Computed values

- ordered RuGe₀.₁₂₅Si₀.₈₇₅ in R3, lattice parameters set to Co₈GeSi₇ values: PBEsol average nearest-neighbor distance 2.288 angstrom, average distance from the Ru site to its 13 nearest neighbors 2.523 angstrom